Crystal  Symmetry  System  Method  Result
Cu$_4$NiS$_4$  #121  -  r²SCAN + SOC  magnetic anisotropy constant -0.35 MJ/m³; magnetic anisotropy energy -0.32 meV per magnetic atom
CuIrLa$_2$O$_6$  #12  -  r²SCAN+U  field gradient Vzz (Ir) -28.1 ×10²¹ V/m²; field gradient's asymmetry (Ir) 0.12; quadrupole coupling size (Ir) 554 MHz; highest NQR line (Ir) 277 MHz
hafnium tungstate  #198  vanadium at the Hf position  r²SCAN with HSE06 band edges  transition level above valence band (+1/0) 2.38 eV; transition level below conduction band (+1/0) 3.06 eV; transition level below conduction band (-1/-2) 0.78 eV
ZrFe6Sn6  P6/mmm  -  r²SCAN + SOC  orbital moments (spins along c, Fe) 0.073 μB; orbital moments (spins along a, Fe) 0.078 μB
MgUB2O7  Pbcm  at 300 K  r²SCAN  lattice thermal conductivity within one 100 nm grain (a) 3.1 W/(m K)
α-quartz germanium(IV) oxide  #152  Sb at the Ge position (SbGe), in the growth that favours it most  r²SCAN with HSE06 band edges  formation energy with Fermi level at valence band top (charge +1) -1.84 eV; formation energy with Fermi level at valence band top (charge 0) 1.98 eV; formation energy with Fermi level at valence band top (charge -1) 5.92 eV
Al$_9$Fe$_2$Sr  #191  -  r²SCAN  Neel temperature 428 K; mean field temperature 492 K; Curie Weiss temperature 33 K; fastest magnon speed 140 km/s; slowest magnon speed 97 km/s
NiPdRhSc  #47  -  r²SCAN + SOC  orbital moments (spins along c, Sc) 0.000 μB; orbital moments (spins along c, Rh) 0.029 μB; orbital moments (spins along c, Pd) 0.014 μB; orbital moments (spins along a, Sc) -0.002 μB
FeSc$_2$Zr  #63  -  r²SCAN + SOC  magnetic anisotropy constant 0.017 MJ/m³; magnetic anisotropy energy 0.0088 meV per magnetic atom
B$_6$CaFe$_2$  #71  -  r²SCAN + SOC  orbital moments (spins along [0 −0.69 1], Fe) 0.016 μB; orbital moments (spins along a, Fe) 0.024 μB
LaPtAuAl5  Imm2  197Au Mössbauer spectrum  r²SCAN  quadrupole splitting (Au) -0.30 mm/s; field gradient Vzz (Au) -2.81 ×10²¹ V/m²; field gradient's asymmetry (Au) 0.18
Ge$_2$Rh$_4$V  #166  -  r²SCAN  field gradient Vzz (V) 8.60 ×10²¹ V/m²; field gradient's asymmetry (V) 0.05; quadrupole coupling size (V) 10.8 MHz; highest NQR line (V) 2.32 MHz; field gradient Vzz (Ge) 0.76 ×10²¹ V/m²; field gradient's asymmetry (Ge) 0.03